First-principles data

r2SCAN+rVV10 run on (-111) facet of monoclinic HfO2 bearing 2.3 terminal and 6.9 bridging chlorine atoms per square nanometer, reaction Ru(tmm)(CO)3 → Ru(tmm)(CO)2* + CO (Ru(tmm)(CO)3 = tricarbonyl(trimethylenemethane)ruthenium), 1.31 nm² supercell (remark: includes the strain of a crowded layer) finished: length of the new Ru-Cl bond in the product = 2.54 Å